| Formula | Space group | Case | Method | Result | experiment |
|---|---|---|---|---|---|
| AgIn3As2Te2 | P-4m2 | - | hybrid DFT (HSE06) | calculated band gap 0.4 eV | - |
| Bi4Al7CrO18 | P2 | neutral O vacancy | DFT (r2SCAN) | change of the net moment by a vacancy 0.00 μB | - |
| Cu2HgGeTeS3 | Cm | Ni on Cu's site | the study of a defect (r2SCAN, along one configuration coordinate) | room-temperature width of the acceptor's emission band 0.17 eV | - |
| BiScO4 | P2/c | (11-1) facet | DFT (r2SCAN) | surface energy 1.2 J/m² | - |
| Ca4Co3O10 | P2_1/c | - | DFT (r2SCAN) | shear modulus 60 GPa; Young's modulus 155 GPa | - |
| K2Sb4S7 | C2/c | - | an optimally tuned hybrid (PBE-based) | tuned share of exact exchange at short range 25.4 %; spread of the Wannier function that it's tuned on 2.12 Å² | - |
| lithium gadolinium molybdate | I-4 | - | hybrid DFT (HSE06) | calculated band gap 4.7 eV | - |
| Ag2Al2Te3Se | C2 | - | DD-RSH-CAM | calculated band gap by DD-RSH-CAM 2.58 eV | - |
| Mn6Co5Ge | Imm2 | - | DFT (r2SCAN) | volume 12 Å³ per atom | - |
| Mg4Zn12TeS15 | R3m | - | DFT (r2SCAN) | net moment 0.0 μB per atom | - |
| Mg8Au6Al | Pm-3m | - | DFT (r2SCAN) | density 8.44 g/cm³; energy above competing phases 69 meV/atom; cohesive energy 3.01 eV/atom; states at Fermi level 0.28 per eV per atom | - |
| niobium gallium carbide MAX phase | P6_3/mmc | (0001) facet, slab: large | BEEF-vdW, on RPBE's structures | adsorption energy of H by BEEF-vdW -1.04 eV | - |
| monocalcium aluminate | P2_1/m | - | an optimally tuned hybrid | calculated band gap 8.4 eV | - |
| CsHg4Ga5Se12 | P1 | - | r2SCAN+rVV10 | calculated band gap 1.2 eV | - |
| Na2ThCl6 | P42/mnm | - | hybrid DFT (HSE06) | energy of formation -2.2 eV per atom | - |
| CdGe2O5 | P-1 | (110) facet | DFT (r2SCAN) | surface energy 0.7 J/m² | - |
| Li5GaGe2O8 | Cc | - | hybrid DFT (HSE06) | calculated band gap 5.4 eV | - |
| RhCuBe2 | P4/mmm | (001) surface | DFT (r2SCAN) | surface energy 2.4 J/m² | - |
| Ca3MoO6 | P2_1/c | - | DFT (r2SCAN) | electronic permittivity 4.40; lowest optical vibration at Γ 85 cm⁻¹; highest vibration at Γ, with the longitudinal shift 780 cm⁻¹ | - |
| Zr4CuGe | P4/mcc | (201) facet | DFT (r2SCAN) | surface energy 1.9 J/m² | - |
| Co3Ni2 | R-3m | double counting: fixed, kelvin: 600 | r2SCAN+DMFT at 600 K with a fixed double counting | magnetic ions' share of the states at the poorer edge of the gap by DMFT, taken as 0 if there is no gap or a wide band sets it 0.00 % | - |
| magnesium metaphosphate | C2/c | - | r2SCAN+rVV10 | bulk modulus 69 GPa | - |
| spiroffite-type Co2Te3O8 | - | O_i center | r2SCAN+U | binding energy of one added O atom 0.11 eV; volume that one added O atom takes up -6.9 Å³; change of the cell's net moment with one O atom added 0.00 μB; size of the change of volume on adding one O atom 6.91 Å³ | - |
| ditantalum boride | P-3m1 | spin-restricted | DFT (r2SCAN) | density 14.24 g/cm³; cohesive energy 7.75 eV/atom; states at Fermi level 0.726 per eV per atom | Ta2B (I4/mcm): density = 15.16 g/cm³ (X-ray) |